## CsK2Tl3I6 (Cm)
DFT-HSE06 results
remark: doubtful: it includes the strain energy of another functional's geometry
energy relative to the composition-weighted average of KTlI₂ and CsTlI₂ in their R3m forms: 2.933 meV atom⁻¹